r2SCAN+SOC predicts that LuCu5 in F-43m has a density of electronic states g(E) within roughly 0.2 eV on either side of the Fermi level of 0.527 states/eV per atom. r2SCAN gives LuYTl6 in P4/mmm (+3% shear strain between [100] and [001]) a density of electronic states g(E) within roughly 0.2 eV on either side of the Fermi level of 0.452 states/eV per atom, an energy relative to the unstrained structure of 1.733 meV per atom and a shearing stress of 0.705 GPa. PBEsol predicts that Ce₂Ru₂Al₂C in C2/m (remark: doubtful) has a density of electronic states g(E) within roughly 0.2 eV on either side of the Fermi level of 1.779 states/eV per atom. r2SCAN gives LaAu₂Zn₂ in I4/mmm a density of electronic states g(E) within roughly 0.2 eV on either side of the Fermi level of 0.553 states/eV per atom. revTPSS predicts that 4H hexagonal silver (-2% uniaxial strain parallel to [0001]) has a density of electronic states g(E) within roughly 0.2 eV on either side of the Fermi level of 0.270 states/eV per atom and a Fermi-surface average of vF of 13.59 10⁵ m/s. r2SCAN predicts that NbCo₂Pb in Fm-3m has a density of electronic states g(E) within roughly 0.2 eV on either side of the Fermi level of 0.427 states/eV per atom, a Fermi-surface average of vF of 2.899 10⁵ m/s, a spin polarization near the Fermi level of 93.92 % and a largest atomic spin magnetic moment of 1.446 μ_B. HSEsol predicts that PtZn7Ni in Fmm2 (on the lattice of PtZn7Ag) has a density of electronic states g(E) within roughly 0.2 eV on either side of the Fermi level of 0.263 states/eV per atom. PBEsol predicts that TiOsFeAl in F-43m has a density of electronic states g(E) within roughly 0.2 eV on either side of the Fermi level of 0.831 states/eV per atom, a Fermi-surface average of vF of 2.692 10⁵ m/s, a spin polarization near the Fermi level of -53.16 %, a largest atomic spin magnetic moment of 0.840 μ_B, a MAE (positive for easy axis) of 0.000 meV per atom and an E_MCA/V (easy axis positive) of 0.000 MJ/m³. r2SCAN gives epsilon-Cu₃Sn in Pmmn ([010], [100] shear strain component = +4.5%) a density of electronic states g(E) within roughly 0.2 eV on either side of the Fermi level of 0.256 states/eV per atom, an energy relative to the unstrained structure of 5.692 meV per atom and a shearing stress of 2.782 GPa. PBEsol gives BaCuTiH₆ in F-43m a density of electronic states g(E) within roughly 0.2 eV on either side of the Fermi level of 0.857 states/eV per atom, a spin polarization near the Fermi level of 86.04 % and a largest atomic spin magnetic moment of 0.805 μ_B. PBEsol gives SrCoCu₄ in P-6m2 a density of electronic states g(E) within roughly 0.2 eV on either side of the Fermi level of 0.809 states/eV per atom, a spin polarization near the Fermi level of -63.83 % and a largest atomic spin magnetic moment of 0.945 μ_B. PBEsol gives Mn₂FeGe₃ in Cmmm a density of electronic states g(E) within roughly 0.2 eV on either side of the Fermi level of 0.491 states/eV per atom, a spin polarization near the Fermi level of -29.70 %, a largest atomic spin magnetic moment of 1.899 μ_B, a MAE (positive for easy axis) of -0.046 meV per atom, an E_MCA/V (easy axis positive) of -0.515 MJ/m³ and an orbital moment m_orb of the most strongly magnetic element of 0.027 μ_B. HSEsol gives Pd₃Ag₂ in P4/mmm (+2% equibiaxial strain in (001)) (remark: doubtful) a density of electronic states g(E) within roughly 0.2 eV on either side of the Fermi level of 0.485 states/eV per atom and an energy relative to the unstrained structure of 4.889 meV per atom. AM05 predicts that Ta₄Ir₃ in P6/mmm (using the Ta₄Co₃ cell parameters) has a density of electronic states g(E) within roughly 0.2 eV on either side of the Fermi level of 0.720 states/eV per atom. r2SCAN predicts that AlB₂ (aluminum diboride) in P6/mmm (+2% uniaxial strain parallel to [11-20]) has a density of electronic states g(E) within roughly 0.2 eV on either side of the Fermi level of 0.116 states/eV per atom, an energy relative to the unstrained structure of 5.998 meV per atom and an applied uniaxial stress (σ > 0 for tension) of 11.21 GPa. TM gives Cs₂NaNbOF₅ in I4mm (+1% uniaxial strain parallel to [110]) a density of electronic states g(E) within roughly 0.2 eV on either side of the Fermi level of 0.544 states/eV per atom. HSE06 gives Ti₂HfMoC₄ in C2/m a density of electronic states g(E) within roughly 0.2 eV on either side of the Fermi level of 0.262 states/eV per atom. PBEsol+SOC gives Hf₂Co₃NiSi₄ in P-4m2 a density of electronic states g(E) within roughly 0.2 eV on either side of the Fermi level of 0.653 states/eV per atom, a largest atomic spin magnetic moment of 0.344 μ_B and a largest single-atom μ_orb (magnitude) of 0.024 μ_B. LDA predicts that Co₄Ru₃Al in Cm has a density of electronic states g(E) within roughly 0.2 eV on either side of the Fermi level of 1.205 states/eV per atom, a spin polarization near the Fermi level of -17.57 % and a largest atomic spin magnetic moment of 1.363 μ_B. r2SCAN predicts that NbMoCr3C2 in Cm (+2% uniaxial strain along [001], other dimensions held) (remark: doubtful: the average over energy may be far from the value at the Fermi level itself, and can even change the other way) has a density of electronic states g(E) within roughly 0.2 eV on either side of the Fermi level of 0.613 states/eV per atom. LDA predicts that Co₂Cu₅ in R-3m has a density of electronic states g(E) within roughly 0.2 eV on either side of the Fermi level of 0.531 states/eV per atom, a spin polarization near the Fermi level of -37.32 % and a largest atomic spin magnetic moment of 1.558 μ_B. HSE06 gives Ca₄AgSnN₂ in Amm2 a density of electronic states g(E) within roughly 0.2 eV on either side of the Fermi level of 0.173 states/eV per atom. GAM gives Zr₅Se₄ in I4/m a density of electronic states g(E) within roughly 0.2 eV on either side of the Fermi level of 0.651 states/eV per atom. r2SCAN+SOC gives Sc2Ir3Sn2 in R3m a density of electronic states g(E) within roughly 0.2 eV on either side of the Fermi level of 0.353 states/eV per atom.